Simulation summary

Formula & Symmetry & System & Method & Remark & Result \\
\hline
corundum (aluminium oxide) & - & F on the O site paired with the H interstitial (F$_{O}$–H$_{i}$), charge +1, spin 1/2, about C1 symmetry, nucleus: Al with 5 O at 1.86 to 1.95 Å, 1 H at 1.93 Å and 1 F at 2.03 Å, 1.93 Å from the atom with the most spin & HSE06 & this charge is never the stable one & ²⁷Al C$_{Q}$ 7.06 MHz; asymmetry parameter of the electric-field-gradient (EFG) tensor 0.13; net unpaired spin inside the atomic Voronoi polyhedron 0.007 electrons; PAW-sphere s spin population of the atom -0.002 electrons; p-projected spin magnetization within the atom's PAW sphere 0.003 electrons; d-projected spin magnetization within the atom's PAW sphere 0.007 electrons \\
wurtzite aluminum nitride & P6$_{3}$mc & B on the Al site paired with an Al vacancy (B$_{Al}$–V$_{Al}$), charge -2, spin 1/2, about C1 symmetry, nucleus: Al with 4 N at 1.87 to 1.92 Å, 4.29 Å from the atom with the most spin & DD-PBE0 on HSE06 geometries & - & ²⁷Al C$_{Q}$ 2.45 MHz; net unpaired spin inside the atomic Voronoi polyhedron 0.010 electrons \\